1. Cd₅S₃Se₂ (R3m, no. 160), +2% (0001) biaxial strain: PET-OMAD-S+D3(BJ) (machine-learned potential) lowest zone-centre optic mode frequency (negative when imaginary) 23.91 cm⁻¹
2. LiZr₂S₄ (C2/m, no. 12): PET-OMat-S (machine-learned potential) Voigt–Reuss–Hill shear modulus 27.29 GPa, Hill-averaged Young's modulus 67.62 GPa, Poisson's ratio (Voigt–Reuss–Hill average) 0.239, v_L (polycrystal) 4.664 km s⁻¹, speed of sound (shear waves, polycrystal) 2.732 km s⁻¹, Debye temperature from elastic wave velocities 328.9 K
3. BaCaNb₂O₆ (P4/mmm, no. 123): r2SCAN cell volume per atom 13 Å^3/atom
4. TaNbSi₂ (R-3m, no. 166), at a pressure of 4 GPa: r2SCAN volume strain ε_V -2.341 %
5. Sn2Ge3Si3 (P3m1), at 8 GPa: PET-OMAD-S (machine-learned potential) (remark: without LO-TO splitting) highest Γ-point phonon frequency 495 cm⁻¹
6. Al4P3As (I-42m), -0.5% biaxial strain in the (001) plane: PBEsol (remark: without LO-TO splitting) highest Γ-point phonon frequency 432 cm⁻¹
7. Zn₃S₂Se (I-4m2, no. 119), -1% (001) biaxial strain: GLLB-SC effective mass of electrons 0.17 m0
8. NaCl-type TlBr, uniaxial strain ∥ [001]: -1.2%: PBEsol lowest zone-centre optic mode frequency (negative when imaginary) 57.51 cm⁻¹, average high-frequency dielectric constant 5.444 [observed: unstrained TlBr (Pm-3m): electronic permittivity = 5.4 (from n squared)]
9. MgZrO3 (Pnma): PBEsol cell volume per atom 11 Å^3/atom
10. cubic perovskite BaMoO3 (Pm-3m), at 4 GPa: PET-MAD-S 1.6 (machine-learned potential) cell volume per atom 13 Å^3/atom
11. Hf2ZrO6 (P-3m1): HSE03 computed lowest direct band-gap energy E_dir 5.087 eV
12. Ti2W5 (Fmmm), -1% uniaxial strain along [100]: PBEsol longest W bond length in the first coordination shell 2.735 Å, ⟨ε_⊥⟩ 0.292 %